Calculations on Ti segregated at the Σ9 (221)[1-10] symmetric tilt grain boundary in bcc W (replacing the most tightly squeezed tungsten atom, one solute atom for every 0.90 nm²) with DFT (r2SCAN) (remark: this method missed its lab check) yield a segregation energy relative to a substitutional site in bulk W (negative = favorable segregation) of 0.20 eV.